First-principles data

When the v_Te⁰ defect in tetragonal CuZn2GaTe4 (space group I-42m, no. 121) is calculated with r2SCAN+rVV10, the M_tot(with vacancy) − M_tot(pristine) is 0.00 Bohr magnetons. When the v_O⁰ defect in tetragonal barium molybdate(VI) is calculated with r2SCAN, the M_tot(with vacancy) − M_tot(pristine) is 0.00 Bohr magnetons. When the v_Sr⁰ defect in monoclinic NaSr2Pd (space group C2/m, no. 12) is calculated with r2SCAN, the M_tot(with vacancy) − M_tot(pristine) is 0.00 Bohr magnetons. When the v_Se⁰ defect in trigonal InGa3Se4 (space group P3m1, no. 156) is calculated with r2SCAN+rVV10, the M_tot(with vacancy) − M_tot(pristine) is 0.00 Bohr magnetons. When the v_O⁰ defect in tetragonal Ti4SnO10 (space group P-421m, no. 113) is calculated with r2SCAN, the M_tot(with vacancy) − M_tot(pristine) is 0.00 Bohr magnetons. We ran r2SCAN on the v_Se⁰ defect in monoclinic Ba2SiSe4 (space group P21/m, no. 11) and found that its M_tot(with vacancy) − M_tot(pristine) is 0.00 Bohr magnetons. We ran r2SCAN+rVV10 on the v_Pt⁰ defect in orthorhombic La4PtSe3 (space group Cmmm, no. 65) and found that its M_tot(with vacancy) − M_tot(pristine) is 0.00 Bohr magnetons. When a neutral Al vacancy in Au3Al2 (space group Pnma) is calculated with r2SCAN, the M_tot(with vacancy) − M_tot(pristine) is 0.00 Bohr magnetons. When the v_Cu⁰ defect in trigonal YCuTe2 (space group P3m1, no. 156) is calculated with r2SCAN, the M_tot(with vacancy) − M_tot(pristine) is 0.00 Bohr magnetons. When a neutral Si vacancy in Gd3Si2O8Br (space group Pnma) is calculated with r2SCAN, the M_tot(with vacancy) − M_tot(pristine) is 2 Bohr magnetons. We ran r2SCAN on the v_Ga⁰ defect in tetragonal Ga3AlP4 (space group I-42m, no. 121) and found that its M_tot(with vacancy) − M_tot(pristine) is 3 Bohr magnetons. When the v_Ni⁰ defect in triclinic Fe4Ni3 (space group P-1, no. 2) is calculated with r2SCAN, the M_tot(with vacancy) − M_tot(pristine) is -0.30 Bohr magnetons. When the v_In⁰ defect in orthorhombic MgAu14In (space group Amm2, no. 38) is calculated with r2SCAN, the M_tot(with vacancy) − M_tot(pristine) is 0.00 Bohr magnetons. We ran r2SCAN on a neutral Zn vacancy in La2Au3Zn (space group Fmmm) and found that its M_tot(with vacancy) − M_tot(pristine) is 0.00 Bohr magnetons. When the v_Ag⁰ defect in monoclinic AgCd2GaS4 (space group P2, no. 3) is calculated with r2SCAN, the M_tot(with vacancy) − M_tot(pristine) is 0.00 Bohr magnetons. When a neutral Se vacancy in Sn2Te2Se (space group R-3m) is calculated with r2SCAN+rVV10, the M_tot(with vacancy) − M_tot(pristine) is 0.00 Bohr magnetons.